Simulation summary

Formula	Space group	Case	Functional	Remark	Result
CdThNAs	R-3m, #166	uniaxial [11-20] strain of +0.75%	PBEsol	-	total energy per atom referenced to zero strain 0.444 meV per atom; uniaxial normal stress (compression negative) 0.940 GPa
SiC	I212121	+1% biaxial strain in the (001) plane	vdW-DF3-opt2	-	total energy per atom referenced to zero strain 1.955 meV per atom; mean in-plane stress σ∥ (positive = tensile) 2.942 GPa
Ta2Si3C4Ge	I-4m2	-4.5% biaxial strain in the (110) plane	PBEsol	doubtful	total energy per atom referenced to zero strain 39.47 meV per atom
BiLi2Rb4Sb	Amm2, #38	uniaxial [001] strain of -3%	rev-vdW-DF2	-	total energy per atom referenced to zero strain 1.915 meV per atom; uniaxial normal stress (compression negative) -0.491 GPa
KAg2SbSe4	I-42m	+0.5% biaxial strain in the (100) plane	MACE-MPA-0 (machine-learned potential)	-	total energy per atom referenced to zero strain -0.015 meV per atom; mean in-plane stress σ∥ (positive = tensile) 0.034 GPa
CaF2	Fm-3m, #225	ε_biax = +1% in the (110) plane	PBEsol	-	total energy per atom referenced to zero strain 1.191 meV per atom; mean in-plane stress σ∥ (positive = tensile) 1.417 GPa
C11b MoGe2	-	shear strain of +4.5% between the [001] and [100] directions	PET-MAD-S 1.6 (machine-learned potential)	-	total energy per atom referenced to zero strain 14.63 meV per atom; shear stress component 6.978 GPa
PdIrO4	Cmmm, #65	+2.25% biaxial strain parallel to (001), zero out-of-plane strain	PBEsol	doubtful	total energy per atom referenced to zero strain 14.58 meV per atom; mean in-plane stress σ∥ (positive = tensile) 9.093 GPa
SnAl2MgO6	R3, #146	ε_biax = +1.5% in the (0001) plane	MACE-MPA-0 (machine-learned potential)	-	total energy per atom referenced to zero strain 5.853 meV per atom; mean in-plane stress σ∥ (positive = tensile) 6.101 GPa
MoNb2O8	P1, #1	+2.4% biaxial strain parallel to (001), zero out-of-plane strain	SevenNet-l3i5 (machine-learned potential)	-	total energy per atom referenced to zero strain 11.50 meV per atom; mean in-plane stress σ∥ (positive = tensile) 4.770 GPa
Au2LiNaF8	C2/m, #12	ε_biax = +1.2% in the (001) plane	PBEsol	-	total energy per atom referenced to zero strain 0.818 meV per atom; mean in-plane stress σ∥ (positive = tensile) 0.733 GPa
tetragonal SiS2	I-42d, #122	ε_biax = -1.6% in the (110) plane	r2SCAN	-	total energy per atom referenced to zero strain 2.417 meV per atom; mean in-plane stress σ∥ (positive = tensile) -1.034 GPa
Hf2GeS4Se2	Cm, #8	uniaxial [010] strain of -1.5%	r2SCAN+rVV10	-	total energy per atom referenced to zero strain 2.246 meV per atom; uniaxial normal stress (compression negative) -2.065 GPa
ZnCu2SiS2Te2	C2, #5	ε_biax = +0.75% in the (001) plane	r2SCAN+D4+SOC	-	total energy per atom referenced to zero strain 0.821 meV per atom; mean in-plane stress σ∥ (positive = tensile) 0.807 GPa
L21 AlNi2Ta	-	ε_biax = -0.5% in the (001) plane	EAM (force field)	-	total energy per atom referenced to zero strain 0.064 meV per atom; mean in-plane stress σ∥ (positive = tensile) -0.131 GPa
SrSeO4	I41/a, #88	ε_biax = -2.25% in the (001) plane	vdW-DF-cx	-	total energy per atom referenced to zero strain 6.790 meV per atom; mean in-plane stress σ∥ (positive = tensile) -3.549 GPa